Simulation summary

## NbRhNi$_4$ (F$\bar{4}$3m)
DFT-LDA results
electronic DOS in a window of about ±0.4 eV centered on the Fermi energy: 1.224 states/eV per atom